With RPBE//rev-vdW-DF2, we obtain for the reaction COOH* → CO2* + H* on W(110) (remark: not checked against measurements) a ΔrE for separately adsorbed species of -0.72 eV.

With ωB97M-V//r2SCAN+rVV10, we obtain for the reaction C4H10O3P* + H* → BuPO3H2 at a full inhibitor layer of butylphosphonic acid (bound by BuPO3H2 + OH* → PC4H10O3* + H2O; 3.4 per nm²) on a-SiO2 with a surface OH coverage of 4.1 per nm² (1.45 nm² supercell) (remark: r2SCAN+rVV10 missed its lab check on layers' densities and losses; one patch of a glass that a learned potential made; other bonds change too; the slab has a lower form) a heat of reaction at the DFT energy level (ΔE), to adsorbed products of 0.95 eV, a reaction energy ΔE, products fully separated of 3.72 eV and a desorption energy of the gaseous by-product of 2.77 eV.

Calculations on CH2CC(ads) → CHCC(ads) + H(ads) on Si-terminated PtSi(011) (axes b < a < c) with optB88-vdW//rev-vdW-DF2 (remark: not checked against measurements) yield a ΔrE for separately adsorbed species of 0.75 eV.

With r2SCAN+rVV10//rev-vdW-DF2, we obtain for the surface reaction CCHCHCHCCC* + O* ⟶ CCCHCHCCC* + OH* on the Mo(110) slab (remark: not checked against measurements) a ΔrE for separately adsorbed species of 0.54 eV.

With rev-vdW-DF2//r2SCAN+rVV10, we obtain for the reaction I* + H* → HI(g) (recombinative desorption) at the two atoms of one dimer (Si-I and Si-H) on otherwise clean Si(001)-2×1 (2.36 nm² cell) (remark: not checked against measurements) a reaction energy including product desorption of 2.77 eV.

With rev-vdW-DF2//r2SCAN+rVV10, we obtain for the reaction Hf(NMe2)4 → C8H23HfN4* + H* (by C-H scission, on the surface's metal atoms; Hf(NMe2)4 = tetrakis(dimethylamido)hafnium) at a full inhibitor layer of bis(dimethylamino)dimethylsilane (bound by SiMe2(NMe2)2 → SiC4H12N* + C2H6N*; 1.1 per nm²), less one molecule per cell, on bare TiN(100) (1.78 nm² cell) (remark: not checked against measurements; no path to this product was searched) a reaction energy with the products still adsorbed, referenced to the separated reactants of -1.77 eV.

Calculations on the elementary step CH3NC(CH3)NCH* → CH3NC(CH3)NC* + H* at the Co/Si-terminated (100) surface of CoSi with optB88-vdW//rev-vdW-DF2 (remark: not checked against measurements) yield a ΔrE for separately adsorbed species of 0.56 eV.

Calculations on the dissociation of adsorbed C2 into 2 C adatoms on Si-terminated CoSi2(111) with RPBE//rev-vdW-DF2 (remark: not checked against measurements; the surface itself rearranges) yield a ΔrE for separately adsorbed species of 1.79 eV.

With RPBE//r2SCAN+rVV10, we obtain for the reaction MoOCl4 → MoOCl3* + Cl* (dissociative adsorption) on Al(111) surface, no adsorbates or surface termination groups (1.10 nm² surface cell) (remark: not checked against measurements) an energy of the product relative to the separated reactants of -1.75 eV.

With RPBE//rev-vdW-DF2, we obtain for the dissociation of adsorbed CH3CH2CH2 into adsorbed CH3CHCH2 and adsorbed H on the Ru/Si-terminated (110) surface of CsCl-type RuSi (remark: not checked against measurements) a ΔrE for separately adsorbed species of 0.07 eV.

With RPBE//rev-vdW-DF2, we obtain for the reaction Rh(CH2CHCHCH2)(Cp)* + O* → Rh(CH2CHCCH2)(Cp)* + OH* on Rh(211) (remark: this method puts whole depositions too far uphill) a ΔrE for separately adsorbed species of -0.84 eV.

Calculations on the reaction OH* + EtOH → OEt* + H2O (EtOH = ethanol) on a-HfO2 with a surface OH coverage of 6.7 per nm² (1.19 nm² supercell) with HSE06-D3(BJ)//r2SCAN+rVV10 (remark: not checked against measurements; one patch of a glass that a learned potential made) yield a reaction energy with the products still adsorbed, referenced to the separated reactants of -0.97 eV, a ΔE_rxn (separated reactants → separated products) of -0.12 eV and a desorption energy of the gaseous by-product of 0.85 eV.